{"formula": "WPt2Te6", "sg": "C2/m", "xc": "r2SCAN+rVV10", "DOS near EF (about ±0.2 eV) [states/eV per atom]": 0.609}
{"formula": "MnCoFe3Ni3", "sg": "P-4m2", "xc": "SevenNet-l3i5 (machine-learned potential)", "remark": "not the ground state", "formation enthalpy [eV per atom]": 0.00}
{"formula": "HfZr2N3", "sg": "C2/m", "case": "strained +4.5% in shear between [100] and [010]", "xc": "DFT (r2SCAN)", "DOS near EF (about ±0.4 eV) [states/eV per atom]": 0.300}
{"formula": "InGaSe2", "sg": "R3m", "case": "+2% (0001) biaxial strain, out-of-plane dimension fixed", "xc": "PET-MAD-S 1.6+D3(BJ) (machine-learned potential)", "remark": "without LO-TO splitting", "highest Γ-point phonon frequency [cm⁻¹]": 260}